Gd4VO4Se3 (space group P2/m) / DFT-r2SCAN / net moment: 0.00 μB per atom
NaCa3Sn8P8 (space group R-3m, rhombohedral) / DFT-r2SCAN / net moment: 0.00 μB per atom
CoNi4BiSb4 (space group Cmcm, orthorhombic) / DFT-r2SCAN / net moment: 0.00 μB per atom
La3Co4Si2B2Br (space group Amm2, orthorhombic) / DFT-r2SCAN (remark: the magnetic order is undecided) / net moment: 0.00 μB per atom
LiAu (space group Fm-3m, cubic) / DFT-r2SCAN / net moment: 0.00 μB per atom
KAl7Si2F30 (space group R-3m, rhombohedral) / DFT-r2SCAN / net moment: 0.00 μB per atom
ZnTa2O6 (space group P-31m, trigonal) / DFT-r2SCAN / net moment: 0.00 μB per atom
SeS3 (space group P2_1, monoclinic) / r2SCAN+rVV10 / net moment: 0.00 μB per atom
IrSn2 (space group Fm-3m) / SCAN / net moment: 0.00 μB per atom
Ir2Si3Se3 (space group R-3) / r2SCAN+rVV10 / net moment: 0.00 μB per atom
CaCoRuSi2 (space group I-4m2, tetragonal) / DFT-r2SCAN / net moment: 0.00 μB per atom
KInO2 (space group R-3m, rhombohedral) / r2SCANh / net moment: 0.00 μB per atom
Ca27PdC27Se8 (space group P-6m2) / B3LYP / net moment: 0.00 μB per atom
Pd2Ta5Mo2N6 (space group P6_3/mmc, hexagonal) / r2SCAN+rVV10 / net moment: 0.00 μB per atom
PbLu15W7ReO48 (space group P1, triclinic) / r2SCANh / net moment: 0.00 μB per atom
RbPt8Si8 (space group P422, tetragonal) / DFT-r2SCAN / net moment: 0.00 μB per atom